First-principles data

Task: estimate the DFT-r2SCAN result for Pd6Ag5Ga (Immm).
Answer: E_f -0.2 eV atom⁻¹